Compound	Symmetry	Theory	Result
tetragonal Br5In2K3	I4/mmm	DFT-r2SCAN	computed E_gap 2.07 eV
Cu2CdSiSe4	Ama2	DFT-PBEsol	Debye temperature from elastic wave velocities 220.1 K
tetragonal Ag5Au2	I4/mmm	EAM (force field)	lowest zone-center optical phonon frequency (negative if imaginary) 40.08 cm^-1
tetragonal Ag8Hf	I4/mmm	DFT-PBEsol	B0 122 GPa